Calculated properties

* reaction CH2CHC(O)CHCCHC* + O* → CHCHC(O)CHCCHC* + OH* on the Ru(0001) surface: harmonic transition-state theory on rev-vdW-DF2 (remark: this method missed its lab check on barriers) lg(kf/s⁻¹) at 200 °C, site-normalised, unit coverages -2.3, lg(kf/s⁻¹) at 300 °C, site-normalised, unit coverages 0.4, lg(kf/s⁻¹) at 400 °C, site-normalised, unit coverages 2.3, common logarithm of the rate constant of the back reaction in s⁻¹ per site, at 300 °C and unit coverages 3.8
* decomposition of surface-bound CHC(O)CC(C)O to surface-bound CC(O)CC(C)O and hydrogen adatom on Mo(321): harmonic transition-state theory on rev-vdW-DF2 (remark: this method missed its lab check on barriers) log10(k1/s⁻¹), forward step, T = 200 °C 5.1, log10(k1/s⁻¹), forward step, T = 300 °C 6.5, log10(k1/s⁻¹), forward step, T = 400 °C 7.5, common logarithm of the rate constant of the back reaction in s⁻¹ per site, at 300 °C and unit coverages 6.0
* reaction Rh(acac)3* + O* → Rh(CH3C(O)CHC(CH2)O)(acac)2* + OH* on Rh(111) precovered with 5.1 O per nm², 1.57 nm² cell, acac: acetylacetonate: harmonic transition-state theory on optB88-vdW//rev-vdW-DF2 (remark: the same calculation in rev-vdW-DF2 missed its lab check on clean surfaces' barriers; may be too fast, as any rise to the separated fragments isn't counted) lg(kf/s⁻¹) at 200 °C, site-normalised, unit coverages 1.0, lg(kf/s⁻¹) at 300 °C, site-normalised, unit coverages 3.2, lg(kf/s⁻¹) at 400 °C, site-normalised, unit coverages 4.8